DFT results

[HSE06+D3] SiTe₃Y (R3̄, #148): frequency of the strongest Raman line in HSE06 = 121 cm⁻¹, scattering efficiency of the strongest Raman line above 50 cm⁻¹ in HSE06 = 5632.8 10⁻⁹ per cm and steradian, scattering efficiency of all the Raman lines above 50 cm⁻¹, longitudinal ones aside, in HSE06 = 13425.9 10⁻⁹ per cm and steradian, share of the strongest Raman line in the spectrum's area, in HSE06 = 42 %, highest vibration at Γ, without the longitudinal shift, in HSE06 = 525 cm⁻¹
[HSE06] BaOSZn (Cmcm, #63): frequency of the strongest Raman line in HSE06 = 189 cm⁻¹, scattering efficiency of the strongest Raman line above 50 cm⁻¹ in HSE06 = 92.6 10⁻⁹ per cm and steradian, scattering efficiency of all the Raman lines above 50 cm⁻¹, longitudinal ones aside, in HSE06 = 230.0 10⁻⁹ per cm and steradian, share of the strongest Raman line in the spectrum's area, in HSE06 = 40 %, highest vibration at Γ, without the longitudinal shift, in HSE06 = 619 cm⁻¹
[HSE06] In₂O₉RhVZn₂ (C222₁, #20): frequency of the strongest Raman line in HSE06 = 856 cm⁻¹, scattering efficiency of the strongest Raman line above 50 cm⁻¹ in HSE06 = 673.7 10⁻⁹ per cm and steradian, scattering efficiency of all the Raman lines above 50 cm⁻¹, longitudinal ones aside, in HSE06 = 1529.5 10⁻⁹ per cm and steradian, share of the strongest Raman line in the spectrum's area, in HSE06 = 44 %, highest vibration at Γ, without the longitudinal shift, in HSE06 = 856 cm⁻¹
[HSE06+D3] Mg2TiN2F2 (R-3m) (remark: with a line 75% as strong at 754 cm⁻¹): frequency of the strongest Raman line in HSE06 = 514 cm⁻¹
[HSE06] AlN (remark: with a line 75% as strong at 621 cm⁻¹): frequency of the strongest Raman line in HSE06 = 666 cm⁻¹
[HSE06] CaAlSiH (P3m1) (remark: with a line 100% as strong at 171 cm⁻¹): frequency of the strongest Raman line in HSE06 = 1286 cm⁻¹
[HSE06] F₂InO₄VZn (Pna2₁, #33): frequency of the strongest Raman line in HSE06 = 887 cm⁻¹, scattering efficiency of the strongest Raman line above 50 cm⁻¹ in HSE06 = 104.1 10⁻⁹ per cm and steradian, scattering efficiency of all the Raman lines above 50 cm⁻¹, longitudinal ones aside, in HSE06 = 486.4 10⁻⁹ per cm and steradian, share of the strongest Raman line in the spectrum's area, in HSE06 = 21 %, highest vibration at Γ, without the longitudinal shift, in HSE06 = 903 cm⁻¹
[HSE06] Zn2InPN4 (Pmn21) (remark: with a line 76% as strong at 482 cm⁻¹): frequency of the strongest Raman line in HSE06 = 667 cm⁻¹
[HSE06] LiZnInWN4 (Pc): frequency of the strongest Raman line in HSE06 = 929 cm⁻¹, scattering efficiency of the strongest Raman line above 50 cm⁻¹ in HSE06 = 294.7 10⁻⁹ per cm and steradian, scattering efficiency of all the Raman lines above 50 cm⁻¹, longitudinal ones aside, in HSE06 = 1125.4 10⁻⁹ per cm and steradian, share of the strongest Raman line in the spectrum's area, in HSE06 = 26 %, highest vibration at Γ, without the longitudinal shift, in HSE06 = 929 cm⁻¹
[HSE06+D3] Br₆OTi₂ (Pa3̄, #205) (remark: relaxed again to an a axis 12% shorter than its try's): frequency of the strongest Raman line in HSE06 = 79 cm⁻¹, scattering efficiency of the strongest Raman line above 50 cm⁻¹ in HSE06 = 569.0 10⁻⁹ per cm and steradian, scattering efficiency of all the Raman lines above 50 cm⁻¹, longitudinal ones aside, in HSE06 = 1441.3 10⁻⁹ per cm and steradian, share of the strongest Raman line in the spectrum's area, in HSE06 = 39 %, highest vibration at Γ, without the longitudinal shift, in HSE06 = 839 cm⁻¹
[HSE06] F₃HMn₂ (P3̄m1, #164): frequency of the strongest Raman line in HSE06 = 1113 cm⁻¹, scattering efficiency of the strongest Raman line above 50 cm⁻¹ in HSE06 = 22.6 10⁻⁹ per cm and steradian, scattering efficiency of all the Raman lines above 50 cm⁻¹, longitudinal ones aside, in HSE06 = 53.8 10⁻⁹ per cm and steradian, share of the strongest Raman line in the spectrum's area, in HSE06 = 42 %, highest vibration at Γ, without the longitudinal shift, in HSE06 = 1113 cm⁻¹
[HSE06] MgTiF6 (R-3) (remark: relaxed again into space group Fm-3m, with a volume 8% larger than its try's, with a line 84% as strong at 296 cm⁻¹): frequency of the strongest Raman line in HSE06 = 685 cm⁻¹